First-principles data

Within GAM, the (010) surface of MgZnSe2 (space group Pna21) (8.2 Å film) is found to have an ionization energy of 5.99 eV.
Within HISS, the (100) surface of MgZrN2 (space group Pnma) (9.6 Å film) is found to have an ionization energy of 5.10 eV.
The (100) surface of ordered Cd₀.₂Hg₀.₈Se₀.₄Te₀.₆ (space group #119) (6.8 Å thick film) was studied in HSE06, where its ionization energy equals 5.44 eV.
The (010) surface of Sc2Ge2Se5 (space group Cm) (8.2 Å film) was studied in HISS, where its ionization energy equals 5.67 eV.
The (100) surface of NiBaO₂ (space group #63) (8.4 Å thick film) was studied in HSE06, where its ionization energy equals 4.46 eV.
Within optPBE-vdW, the (001) surface of α-TeVO₄ (18.1 Å thick film) is found to have an ionization energy of 4.84 eV.
The (112̄0) surface of AlZnAsS (space group #160) (3.9 Å thick film) was studied in HSE06, where its ionization energy equals 6.39 eV.
Within HSE06+D3, an atomically thin sheet of SbSe₂ (space group #12) (4-layer stack) is found to have an ionization energy of 5.13 eV.
The (100) surface of MgZn4Se4Te (space group Imm2) (8.2 Å film) was studied in HSE06, where its ionization energy equals 5.98 eV.
The (100) surface of MgK₂GeS₄ (space group #5) (10.6 Å thick film) was studied in r2SCAN, where its ionization energy equals 5.92 eV.
The (100) surface of Cu2ZnO3 (space group Pmmn) (3.9 Å film) was studied in r²SCAN+rVV10, where its ionization energy equals 5.57 eV.
Within LDA, a (010)-cut slab of InTl₄I₅ (~10 Å thick) is found to have an ionization energy of 5.15 eV.
The (110) surface of KCsSiH₆ (space group #216) (5.7 Å thick film) was studied in HISS+SOC, where its ionization energy equals 5.11 eV.
The (112̄0) surface of Ac₂S₂Te (space group #164) (4.8 Å thick film) was studied in HISS, where its ionization energy equals 5.43 eV.
Within r2SCAN, the (010) surface of CdPb₂SeTe₂ (space group #44) (9.3 Å thick film) is found to have an ionization energy of 4.63 eV.
The (100) surface of ZnSeF (space group C2) (17.0 Å film) was studied in r²SCAN+D3(BJ)-ATM, where its ionization energy equals 5.90 eV.
The (112̄0) surface of HgCd₂SSe₂ (space group #156) (6.4 Å thick film) was studied in HISS, where its ionization energy equals 6.38 eV.
The (110) surface of V2Cr2GaSe8 (space group Imm2) (15.1 Å film) was studied in r2SCAN, where its ionization energy equals 5.39 eV.
Within HSE06, the (100) surface of Cs5HBr4 (space group I4/mmm) (10.1 Å film) is found to have an ionization energy of 4.40 eV.
Within HSE06, the (112̄0) surface of ordered Si₀.₅Sn₀.₅ (space group #186) (6.3-Å-thick slab passivated with hydrogen) is found to have an ionization energy of 5.45 eV.
The (112̄0) surface of ordered Ga₀.₂Al₀.₈P₀.₄As₀.₆ (space group #160) (7.9 Å thick film) was studied in r2SCAN, where its ionization energy equals 5.69 eV.
Within HSEsol, the (111) surface of Ra2Sn (space group Fm-3m) (19.6 Å film) is found to have an ionization energy of 2.18 eV.
The (100) surface of Sn₂PbTe₃ (space group #71) (9.0 Å thick film) was studied in PBEsol, where its ionization energy equals 4.48 eV.
The (001) surface of SnMnCs₂Te₄ (space group #70) (19.0 Å thick film) was studied in r2SCAN, where its ionization energy equals 4.38 eV.
The (010) surface of Ca₅SrO₆ (space group #12) (10.3 Å thick film) was studied in r2SCAN, where its ionization energy equals 3.81 eV.
Within HSE06, the (100) surface of ordered Mg₀.₄Cd₀.₆Te (space group #44) (4.6 Å thick film) is found to have an ionization energy of 6.13 eV.
Within HSE06, the (110) surface of PtSr₂H₆ (space group #64) (10.2 Å thick film) is found to have an ionization energy of 4.46 eV.
Within r2SCAN, the (112̄0) surface of VMnCsCl₆ (space group #149) (6.3 Å thick film) is found to have an ionization energy of 6.30 eV.
Within HSE06, the (112̄0) surface of Al₂InP₂Sb (space group #156) (4.1 Å thick film) is found to have an ionization energy of 5.96 eV.
The (11-20) surface of FrScSe2 (space group P63/mmc) (4.0 Å film) was studied in r2SCAN, where its ionization energy equals 4.94 eV.
The (010) surface of ordered GaP₀.₅As₀.₅ (space group #11) (5.9 Å thick film) was studied in PBEsol, where its ionization energy equals 4.82 eV.
Within TASK, the (100) surface of AuCs₂H₅ (space group #107) (15.5 Å thick film) is found to have an ionization energy of 3.01 eV.